Calculated properties

HI(ads) → H(ads) + I(ads) over Ru(0001) at 2.0 nm⁻² CH₂CHCHCH₂ precoverage, slab cell with a surface area of 1.02 nm² by RPBE//rev-vdW-DF2 → activation barrier from the adsorbed reactant 0.30 eV, reverse activation barrier from the separately adsorbed products 2.64 eV
reaction RhO(EtCp)* → RhO* + (EtCp)* on Rh(100) by rev-vdW-DF2 (remark: this method missed its lab check; a bond is so stretched that an adsorbate may be little more than its pieces; further bonds break past the saddle) → activation barrier from the adsorbed reactant 0.57 eV